Formula; System; Functional; Remark; Result
pristine Co(0001); reaction CCTBA → Co2(CO)5(C6H10)* + CO* (CCTBA = dicobalt hexacarbonyl tert-butylacetylene), 1.47 nm² cell, gas at 10 Pa; transition-state theory on optB88-vdW//r2SCAN+rVV10; "r2SCAN+rVV10 missed its lab check on sticking probabilities; from a constrained structure, not a true saddle; the product can fall back, so it assumes a further step that takes 1 s; with estimated vibrations"; "base-10 logarithm of the per-site net rate in s⁻¹ at 150 °C, assuming no competing reactions -0.1; base-10 logarithm of the per-site net rate in s⁻¹ at 250 °C, assuming no competing reactions 0.1; base-10 logarithm of the per-site net rate in s⁻¹ at 350 °C, assuming no competing reactions 0.3; base-10 logarithm of the per-site net rate in s⁻¹ at 450 °C, assuming no competing reactions 0.5"
a-SiO2 (4.1 OH/nm²); "reaction O-H* + Ru(EtCp)2 → O-Ru(EtCp)* + EtCpH (Ru(EtCp)2 = bis(ethylcyclopentadienyl)ruthenium) at a full inhibitor layer of benzoic acid (bound by PhCOOH + OH* → C7H5O2* + H2O; 3.4 per nm²), 1.45 nm² cell, gas at 10 Pa"; transition-state theory on r2SCAN+rVV10; "not checked against measurements; from a constrained structure, not a true saddle; one patch of a glass that a learned potential made; the final products' energy is unknown; the slab has a lower form; with estimated vibrations"; "base-10 logarithm of the per-site net rate in s⁻¹ at 150 °C, assuming no competing reactions -78.1; base-10 logarithm of the per-site net rate in s⁻¹ at 250 °C, assuming no competing reactions -63.8; base-10 logarithm of the per-site net rate in s⁻¹ at 350 °C, assuming no competing reactions -54.1"
pristine W(110); "reaction Hf(MeCp)2Me2 → C14H19Hf* + H* (by C-H scission; Hf(MeCp)2Me2 = dimethylbis(methylcyclopentadienyl)hafnium) at a full inhibitor layer of acetylacetone (enol) (bound by Hacac → C5H7O2* + ½ H2; 2.7 per nm²), less one molecule per cell,, 1.48 nm² cell, gas at 10 Pa"; transition-state theory on rev-vdW-DF2//r2SCAN+rVV10; "not checked against measurements; assumes that the H is carried off; with estimated vibrations"; "base-10 logarithm of the per-site net rate in s⁻¹ at 150 °C, assuming no competing reactions 3.0; base-10 logarithm of the per-site net rate in s⁻¹ at 250 °C, assuming no competing reactions 3.5; base-10 logarithm of the per-site net rate in s⁻¹ at 350 °C, assuming no competing reactions 2.5"
SiC (4H polytype, (0001) surface, one H bound to each top Si); reaction Si-H* + RuO4 → Si-(RuO4·H)*, 0.98 nm² cell, gas at 10 Pa; transition-state theory on rev-vdW-DF2//r2SCAN+rVV10; "this method missed its lab check on sticking probabilities; on the hexagonally stacked one of this polytype's two terraces; with estimated vibrations"; "base-10 logarithm of the per-site net rate in s⁻¹ at 150 °C, assuming no competing reactions -1.7; base-10 logarithm of the per-site net rate in s⁻¹ at 250 °C, assuming no competing reactions -1.1; base-10 logarithm of the per-site net rate in s⁻¹ at 350 °C, assuming no competing reactions -0.7; base-10 logarithm of the per-site net rate in s⁻¹ at 450 °C, assuming no competing reactions -0.4"
Si0.5Ge0.5(100)-(2×1), with one H on each dimer atom; reaction MoO2Cl2 → MoO2Cl2* (in which the surface's Ge-Si bond parts), 1.22 nm² cell, gas at 10 Pa; transition-state theory on r2SCAN+rVV10; "this method missed its lab check on sticking probabilities; a spin crossing wasn't calculated; a structure isn't fully relaxed; one random arrangement of the alloy; the product can fall back, so it assumes a further step that takes 1 s; with estimated vibrations"; "base-10 logarithm of the per-site net rate in s⁻¹ at 150 °C, assuming no competing reactions -6.8; base-10 logarithm of the per-site net rate in s⁻¹ at 250 °C, assuming no competing reactions -5.6; base-10 logarithm of the per-site net rate in s⁻¹ at 350 °C, assuming no competing reactions -5.1; base-10 logarithm of the per-site net rate in s⁻¹ at 450 °C, assuming no competing reactions -6.0"
pristine Ru(0001); "reaction [C4H9S]* + HfCpCl3 → Cl* + [C4H9S]Hf(C5H5)Cl2 (HfCpCl3 = trichloro(cyclopentadienyl)hafnium) at a full inhibitor layer of butanethiol (bound by BuSH → C4H9S* + ½ H2; 5.7 per nm²), less one molecule per cell,, 1.57 nm² cell, gas at 10 Pa"; transition-state theory on rev-vdW-DF2//r2SCAN+rVV10; "not checked against measurements; from a constrained structure, not a true saddle; with estimated vibrations"; "base-10 logarithm of the per-site net rate in s⁻¹ at 150 °C, assuming no competing reactions -17.0; base-10 logarithm of the per-site net rate in s⁻¹ at 250 °C, assuming no competing reactions -14.1; base-10 logarithm of the per-site net rate in s⁻¹ at 350 °C, assuming no competing reactions -12.2"
amorphous WO3 with 4.1 OH per nm² (a model of tungsten's native oxide); "reaction O-H* + HfCl4 → O-HfCl3* + HCl at a full inhibitor layer of trimethoxy(propyl)silane (bound by Si(nPr)(OMe)3 + H* → SiC5H13O2* + CH4O; 2.0 per nm²), 1.46 nm² cell, gas at 10 Pa"; transition-state theory on ωB97M-V//r2SCAN+rVV10; "not checked against measurements; a higher saddle may lie on the way; an unconfirmed saddle; one patch of a glass that a learned potential made; with estimated vibrations"; "base-10 logarithm of the per-site net rate in s⁻¹ at 150 °C, assuming no competing reactions -1.2; base-10 logarithm of the per-site net rate in s⁻¹ at 250 °C, assuming no competing reactions -1.1; base-10 logarithm of the per-site net rate in s⁻¹ at 350 °C, assuming no competing reactions -1.0"
β-Si3N4(0001) slab with coverages of 6.0 nm⁻² for Si-H and 6.0 nm⁻² for NH; reaction Si-H* + Ru(EtCp)2 → Si-Ru(EtCp)* + EtCpH (Ru(EtCp)2 = bis(ethylcyclopentadienyl)ruthenium), 1.50 nm² cell, gas at 10 Pa; transition-state theory on HSE06-D3(BJ)//r2SCAN+rVV10; r2SCAN+rVV10 missed its lab check on sticking probabilities; "base-10 logarithm of the per-site net rate in s⁻¹ at 150 °C, assuming no competing reactions -24.2; base-10 logarithm of the per-site net rate in s⁻¹ at 250 °C, assuming no competing reactions -19.8; base-10 logarithm of the per-site net rate in s⁻¹ at 350 °C, assuming no competing reactions -16.7; base-10 logarithm of the per-site net rate in s⁻¹ at 450 °C, assuming no competing reactions -14.5"
Co native oxide surface model: wurtzite CoO(0001), 5.7 OH/nm², all bridging; "reaction O-H* + HfCl4 → O-HfCl3* + HCl at a full inhibitor layer of 3-hexyne (bound by hexyne + H* → C6H11*; 2.8 per nm²), less one molecule per cell,, 1.40 nm² cell, gas at 10 Pa"; transition-state theory on rev-vdW-DF2//r2SCAN+rVV10; "not checked against measurements; from a constrained structure, not a true saddle; the products lie above the transition state; this method nearly closes the oxide's gap; with estimated vibrations"; "base-10 logarithm of the per-site net rate in s⁻¹ at 150 °C, assuming no competing reactions 1.7; base-10 logarithm of the per-site net rate in s⁻¹ at 250 °C, assuming no competing reactions 3.7; base-10 logarithm of the per-site net rate in s⁻¹ at 350 °C, assuming no competing reactions 4.0"
pristine Pt(111); "reaction [C2H4O]H* + MoO2Cl2 → [C2H4O]MoO2Cl* + HCl at a full inhibitor layer of ethanol (bound by EtOH → C2H5O* + ½ H2; 4.2 per nm²), 1.67 nm² cell, gas at 10 Pa"; transition-state theory on rev-vdW-DF2//r2SCAN+rVV10; "not checked against measurements; an unconfirmed saddle; the reference layer relaxed to a lower form; the separated products may be too high; with estimated vibrations"; base-10 logarithm of the per-site net rate in s⁻¹ at 550 °C, assuming no competing reactions -0.8
model ruthenium native oxide, disordered RuO2 on Ru(0001), OH density 3.8 per nm²; "reaction Ru(EtCp)2 → C14H17Ru* + H* (by C-H scission; Ru(EtCp)2 = bis(ethylcyclopentadienyl)ruthenium) at a full inhibitor layer of bis(dimethylamino)dimethylsilane (bound by SiMe2(NMe2)2 + H* → SiC4H12N* + C2H7N; 1.9 per nm²), less one molecule per cell,, 1.57 nm² cell, gas at 10 Pa"; transition-state theory on rev-vdW-DF2//r2SCAN+rVV10; "not checked against measurements; an unconfirmed saddle; its electronic state is in doubt; one patch of a glass that a learned potential made; the product can fall back, so it assumes a further step that takes 1 s; with estimated vibrations"; "base-10 logarithm of the per-site net rate in s⁻¹ at 150 °C, assuming no competing reactions -19.1; base-10 logarithm of the per-site net rate in s⁻¹ at 250 °C, assuming no competing reactions -18.2; base-10 logarithm of the per-site net rate in s⁻¹ at 350 °C, assuming no competing reactions -17.6"
pristine Cu(111); "reaction Al(iBu)3 → C12H26Al* + H* (by C-H scission; Al(iBu)3 = triisobutylaluminium) at a full inhibitor layer of aniline (bound by aniline → C6H6N* + ½ H2; 5.4 per nm²), 1.48 nm² cell, gas at 10 Pa"; transition-state theory on optB88-vdW//r2SCAN+rVV10; "not checked against measurements; a surface atom is drawn up, over an unknown barrier; an unconfirmed saddle; assumes that the H is carried off; other bonds change too; with estimated vibrations"; "base-10 logarithm of the per-site net rate in s⁻¹ at 150 °C, assuming no competing reactions -13.1; base-10 logarithm of the per-site net rate in s⁻¹ at 250 °C, assuming no competing reactions -11.0; base-10 logarithm of the per-site net rate in s⁻¹ at 350 °C, assuming no competing reactions -9.6"
GaN(0001) with three OH and one H2O per four surface Ga atoms; reaction Ru(tmm)(CO)3 → Ru(tmm)(CO)2* + CO (Ru(tmm)(CO)3 = tricarbonyl(trimethylenemethane)ruthenium), 1.05 nm² cell, gas at 10 Pa; transition-state theory on HSE06-D3(BJ)//r2SCAN+rVV10; "r2SCAN+rVV10 missed its lab check on sticking probabilities; the polar slab has an unscreened field; the slab has a lower form"; "base-10 logarithm of the per-site net rate in s⁻¹ at 150 °C, assuming no competing reactions -14.9; base-10 logarithm of the per-site net rate in s⁻¹ at 250 °C, assuming no competing reactions -12.0; base-10 logarithm of the per-site net rate in s⁻¹ at 350 °C, assuming no competing reactions -10.1; base-10 logarithm of the per-site net rate in s⁻¹ at 450 °C, assuming no competing reactions -8.6"
dimerized Si(100)-(2×1) slab bearing one NH2 per dimer along one side of the row and one H per dimer along the other; "reaction N-H* + Ru(EtCp)2 → N-Ru(EtCp)* + EtCpH (Ru(EtCp)2 = bis(ethylcyclopentadienyl)ruthenium) at a full inhibitor layer of butanethiol (bound by BuSH + NH2* → C4H9S* + NH3; 3.4 per nm²), less one molecule per cell,, 1.18 nm² cell, gas at 10 Pa"; transition-state theory on optB88-vdW//r2SCAN+rVV10; "not checked against measurements; crowded by its periodic images; with estimated vibrations"; "base-10 logarithm of the per-site net rate in s⁻¹ at 150 °C, assuming no competing reactions -28.0; base-10 logarithm of the per-site net rate in s⁻¹ at 250 °C, assuming no competing reactions -21.8; base-10 logarithm of the per-site net rate in s⁻¹ at 350 °C, assuming no competing reactions -18.8"
amorphous HfO2 with 6.7 OH per nm²; "reaction O-[C2H6ClSi]* + Hf(NMe2)4 → O-Hf(NMe2)3* + [C2H6ClSi]NMe2 (Hf(NMe2)4 = tetrakis(dimethylamido)hafnium) at a full inhibitor layer of dichlorodimethylsilane (bound by SiMe2Cl2 + H* → SiC2H6Cl* + HCl; 3.3 per nm²), 1.19 nm² cell, gas at 10 Pa"; transition-state theory on ωB97M-V//r2SCAN+rVV10; "not checked against measurements; a higher saddle may lie on the way; an unconfirmed saddle; one patch of a glass that a learned potential made; other bonds change too; the separated products may be too high; with estimated vibrations"; "base-10 logarithm of the per-site net rate in s⁻¹ at 150 °C, assuming no competing reactions -15.0; base-10 logarithm of the per-site net rate in s⁻¹ at 250 °C, assuming no competing reactions -13.1; base-10 logarithm of the per-site net rate in s⁻¹ at 350 °C, assuming no competing reactions -11.7"
clean TiC(100); "reaction [C4H9S]* + Ru(EtCp)2 → EtCp* + [C4H9S]Ru(EtCp) (Ru(EtCp)2 = bis(ethylcyclopentadienyl)ruthenium) at a full inhibitor layer of butanethiol (bound by BuSH → C4H9S* + H*; 2.5 per nm²), 1.21 nm² cell, gas at 10 Pa"; transition-state theory on optB88-vdW//r2SCAN+rVV10; "not checked against measurements; from a constrained structure, not a true saddle; the separated products may be too high; with estimated vibrations"; "base-10 logarithm of the per-site net rate in s⁻¹ at 150 °C, assuming no competing reactions -26.0; base-10 logarithm of the per-site net rate in s⁻¹ at 250 °C, assuming no competing reactions -21.0; base-10 logarithm of the per-site net rate in s⁻¹ at 350 °C, assuming no competing reactions -17.8"
O-Mo(NtBu)2(NMe2)* on amorphous Ta2O5 (4.7 OH nm⁻²) formed from (tBuN)2(NMe2)2Mo and O-H* by HNMe2 elimination; reaction Mo(NtBu)2(NMe2)* + H2 → MoH(NtBu)(NHtBu)(NMe2)*, 1.27 nm² cell, gas at 10 Pa; transition-state theory on optB88-vdW//r2SCAN+rVV10; "not checked against measurements; one patch of a glass that a learned potential made; the product can fall back, so it assumes a further step that takes 1 s; the reference surface relaxed to a lower form; the slab has a lower form; with estimated vibrations"; "base-10 logarithm of the per-site net rate in s⁻¹ at 150 °C, assuming no competing reactions -15.2; base-10 logarithm of the per-site net rate in s⁻¹ at 250 °C, assuming no competing reactions -12.2; base-10 logarithm of the per-site net rate in s⁻¹ at 350 °C, assuming no competing reactions -11.9; base-10 logarithm of the per-site net rate in s⁻¹ at 450 °C, assuming no competing reactions -11.9"
clean TiN(100); "reaction C8H10N* + H2 → PhNMe2 + H* at a full inhibitor layer of N,N-dimethylaniline (bound by PhNMe2 → C8H10N* + ½ H2; 2.2 per nm²), 1.78 nm² cell, gas at 10 Pa"; transition-state theory on r2SCAN+rVV10; this method missed its lab check on layers' densities and losses; "base-10 logarithm of the per-site net rate in s⁻¹ at 150 °C, assuming no competing reactions -6.7; base-10 logarithm of the per-site net rate in s⁻¹ at 250 °C, assuming no competing reactions -4.0; base-10 logarithm of the per-site net rate in s⁻¹ at 350 °C, assuming no competing reactions -2.8; base-10 logarithm of the per-site net rate in s⁻¹ at 450 °C, assuming no competing reactions -2.1"
a-Al2O3 (7.2 OH/nm²); "reaction O-H* + MoF6 → O-MoF5* + HF at a full inhibitor layer of ethanol (bound by EtOH + OH* → C2H5O* + H2O; 5.4 per nm²), less one molecule per cell,, 1.11 nm² cell, gas at 10 Pa"; transition-state theory on optB88-vdW//r2SCAN+rVV10; "not checked against measurements; one patch of a glass that a learned potential made; the slab has a lower form; with estimated vibrations"; "base-10 logarithm of the per-site net rate in s⁻¹ at 250 °C, assuming no competing reactions -5.2; base-10 logarithm of the per-site net rate in s⁻¹ at 400 °C, assuming no competing reactions -4.3; base-10 logarithm of the per-site net rate in s⁻¹ at 550 °C, assuming no competing reactions -3.6"
amorphous MoO3 with an OH density of 4.1 nm⁻², as a model of native Mo oxide; "reaction [C5H5N]* + Ru(tmm)(CO)3 → [C5H5N]Ru(tmm)(CO)2* + CO (Ru(tmm)(CO)3 = tricarbonyl(trimethylenemethane)ruthenium) at a full inhibitor layer of pyridine (bound by pyridine → C5H4N* + H*; 2.0 per nm²), 1.46 nm² cell, gas at 10 Pa"; transition-state theory on optB88-vdW//r2SCAN+rVV10; "not checked against measurements; a structure isn't fully relaxed; from a constrained structure, not a true saddle; one patch of a glass that a learned potential made; with estimated vibrations"; "base-10 logarithm of the per-site net rate in s⁻¹ at 150 °C, assuming no competing reactions -16.3; base-10 logarithm of the per-site net rate in s⁻¹ at 250 °C, assuming no competing reactions -13.3; base-10 logarithm of the per-site net rate in s⁻¹ at 350 °C, assuming no competing reactions -11.2"
amorphous TiO2 with adsorbed O-MoO2(acac)* (OH density 4.1 per nm²) from the reaction of MoO2(acac)2 with O-H* that releases acetylacetone; reaction MoO2(acac)* + H2 → (MoO2(acac)·H2)* (with its H-H bond parted), 1.46 nm² cell, gas at 10 Pa; transition-state theory on optB88-vdW//r2SCAN+rVV10; "not checked against measurements; a structure isn't fully relaxed; one patch of a glass that a learned potential made; the precursor's own reaction is doubtful; with estimated vibrations"; "base-10 logarithm of the per-site net rate in s⁻¹ at 150 °C, assuming no competing reactions -19.8; base-10 logarithm of the per-site net rate in s⁻¹ at 250 °C, assuming no competing reactions -15.4; base-10 logarithm of the per-site net rate in s⁻¹ at 350 °C, assuming no competing reactions -13.2; base-10 logarithm of the per-site net rate in s⁻¹ at 450 °C, assuming no competing reactions -12.8"
hydroxylated rutile SnO2(110), with 4.7 terminal OH and 4.7 bridging OH per nm²; reaction O-H* + HfCl4 → O-HfCl3* + HCl, 1.29 nm² cell, gas at 10 Pa; transition-state theory on rev-vdW-DF2//r2SCAN+rVV10; "this method missed its lab check on sticking probabilities; sensitive to the slab's thickness"; "base-10 logarithm of the per-site net rate in s⁻¹ at 150 °C, assuming no competing reactions 3.8; base-10 logarithm of the per-site net rate in s⁻¹ at 250 °C, assuming no competing reactions 4.1; base-10 logarithm of the per-site net rate in s⁻¹ at 350 °C, assuming no competing reactions 4.0; base-10 logarithm of the per-site net rate in s⁻¹ at 450 °C, assuming no competing reactions 3.7"
a-Si2N2O surface with 1.7 NH2 nm⁻², 3.4 OH nm⁻² and 3.4 NH nm⁻²; "reaction N-H* + Hf(NMe2)4 → N-Hf(NMe2)3* + HNMe2 (Hf(NMe2)4 = tetrakis(dimethylamido)hafnium) at a full inhibitor layer of (dimethylamino)trimethylsilane (bound by SiMe3(NMe2) + H* → SiC3H9* + C2H7N; 2.5 per nm²), less one molecule per cell,, 1.18 nm² cell, gas at 10 Pa"; transition-state theory on HSE06-D3(BJ)//r2SCAN+rVV10; "not checked against measurements; its edge-sharing tetrahedra may be unusually reactive; one patch of a glass that a learned potential made; the slab has a lower form; with estimated vibrations"; "base-10 logarithm of the per-site net rate in s⁻¹ at 150 °C, assuming no competing reactions -17.4; base-10 logarithm of the per-site net rate in s⁻¹ at 250 °C, assuming no competing reactions -15.8; base-10 logarithm of the per-site net rate in s⁻¹ at 350 °C, assuming no competing reactions -14.8"